First-principles data

At the r²SCAN on HSE06 geometries level, Zn_Ga–Fᵢ in wurtzite gallium mononitride (charge -1, spin 1/2, about Cs symmetry, nucleus: Ga with 4 N at 1.89 to 1.96 Å, 1.89 Å from the atom with the most spin) shows a ⁶⁹Ga quadrupole coupling constant of 18.5 MHz and a Voronoi spin population of the atom of -0.004 electrons.
At the hybrid DFT (HSE06) level, the Cd_Ga defect in β-gallium sesquioxide (charge 0, spin 1/2, on the Ga site with 6 O at a mean 2.00 Å, about C1 symmetry, nucleus: Ga with 4 O at 1.82 to 1.88 Å, 1.88 Å from the atom with the most spin) shows a ⁶⁹Ga quadrupole coupling constant of 17.3 MHz, an asymmetry parameter η of 0.47, a Voronoi spin population of the atom of -0.004 electrons, a site-projected net spin of s character (PAW sphere) of -0.003 electrons, a net p-electron spin within the atom's projector augmented-wave sphere of -0.006 electrons and a N_d↑ − N_d↓ in the atom's PAW sphere of 0.004 electrons.